With HSE06 hybrid DFT, we obtain for W on Nb's site in Li3NbO4 (space group P2/c) a transition level above valence band (+1/0) of 4.21 eV and a transition level below conduction band (+1/0) of 1.27 eV.
With HSE06 hybrid DFT, we obtain for a Cu vacancy in AlHg2CuTe4 (space group #31) a transition level above valence band (0/-1) of 0.03 eV and a transition level below conduction band (0/-1) of 0.98 eV.
Calculations on H at an interstitial site in ZnCd2Se3 (space group #44) with r²SCAN+rVV10 with HSE06 band edges yield a transition level above valence band (+1/-1) of 1.49 eV and a transition level below conduction band (+1/-1) of 0.22 eV.
With r²SCAN with HSE06 band edges, we obtain for an O vacancy in GaBiTeO6 (space group #149) (remark: further charges may be stable) a transition level above valence band (+2/0) of 1.22 eV and a transition level below conduction band (+2/0) of 2.37 eV.
With HSE06 hybrid DFT, we obtain for a native O interstitial in Ti3GeO8 (space group #21) a transition level above valence band (+3/+2) of 0.55 eV, a transition level below conduction band (+3/+2) of 3.41 eV, a transition level above valence band (+2/0) of 1.31 eV, a transition level below conduction band (+2/0) of 2.65 eV, a transition level above valence band (0/-2) of 2.90 eV and a transition level below conduction band (0/-2) of 1.06 eV.
With r2SCAN meta-GGA, we obtain for a substitutional Bi dopant next to H at an interstitial site in silicon-I (remark: at or just beyond a band edge in HSE06) a transition level above valence band (+2/0) of -0.27 eV.
Calculations on a substitutional N impurity at the O site next to a Zn vacancy in B4 zinc(II) oxide with HSE06 hybrid DFT (remark: N_O–v_Zn(+3) can rearrange into a lower defect; N_O–v_Zn can rearrange into a lower defect) yield a transition level above valence band (+3/+1) of 1.20 eV and a transition level below conduction band (+3/+1) of 1.33 eV.
Calculations on a substitutional N impurity at the O site next to a substitutional P impurity at the Si site in zircon-type hafnium orthosilicate with r2SCAN meta-GGA yield a transition level above valence band (+2/+1) of -0.09 eV, a transition level above valence band (+1/0) of 0.93 eV and a transition level above valence band (0/-2) of 5.33 eV.
Calculations on a substitutional N impurity at the O site in Sc6TeO12 (space group #148) (site 18f at 0.03 0.19 0.88) with HSE06 hybrid DFT yield a transition level above valence band (0/-1) of 2.12 eV and a transition level below conduction band (0/-1) of 3.28 eV.
With PBE0, we obtain for F at an interstitial site in low quartz (silicon dioxide) (remark: F_i can rearrange into a lower defect) a transition level above valence band (0/-1) of 2.44 eV.
Calculations on C on O's site in Ba2Nb2O7 (space group Cmc21) (site 4a at 0 0.4 0.28) with HSE06 hybrid DFT (remark: further charges may be stable) yield a transition level above valence band (+4/+3) of 1.90 eV, a transition level below conduction band (+4/+3) of 2.36 eV, a transition level above valence band (+3/+2) of 2.48 eV, a transition level below conduction band (+3/+2) of 1.77 eV, a transition level above valence band (+2/-2) of 2.81 eV and a transition level below conduction band (+2/-2) of 1.44 eV.
Calculations on an O vacancy in podlesnoite (BaCa2C2O6F2) (site 16h at 0.2 0.16 0.13) with HSE06 hybrid DFT yield a transition level above valence band (+2/+1) of 1.96 eV, a transition level below conduction band (+2/+1) of 4.82 eV, a transition level above valence band (+1/0) of 2.68 eV and a transition level below conduction band (+1/0) of 4.09 eV.
Calculations on an O vacancy in Mg4Bi2O9 (space group #165) (site 12g at 0.03 0.37 0.92) with r²SCAN with HSE06 band edges (remark: further charges may be stable) yield a transition level above valence band (+2/+1) of 1.17 eV, a transition level below conduction band (+2/+1) of 1.68 eV, a transition level above valence band (+1/0) of 1.76 eV and a transition level below conduction band (+1/0) of 1.09 eV.
With HSE06 hybrid DFT, we obtain for a N vacancy in La5Li5Si4N12 (space group #117) (site 8i at 0.03 0.33 0.81) (remark: further charges may be stable) a transition level above valence band (+3/+2) of 0.97 eV, a transition level below conduction band (+3/+2) of 2.57 eV, a transition level above valence band (+2/+1) of 1.27 eV, a transition level below conduction band (+2/+1) of 2.27 eV, a transition level above valence band (+1/0) of 3.04 eV and a transition level below conduction band (+1/0) of 0.50 eV.
Calculations on H at an interstitial site in magnesium silicon phosphide (space group #33) with DD-RSH-CAM yield a transition level above valence band (+1/-1) of 1.73 eV and a transition level below conduction band (+1/-1) of 0.99 eV.
Calculations on a Te vacancy in Al2Ag2TeS3 (space group #5) with DD-RSH-CAM yield a transition level above valence band (+2/0) of 1.48 eV, a transition level below conduction band (+2/0) of 1.63 eV, a transition level above valence band (0/-1) of 2.21 eV, a transition level below conduction band (0/-1) of 0.90 eV, a transition level above valence band (-1/-2) of 2.72 eV and a transition level below conduction band (-1/-2) of 0.38 eV.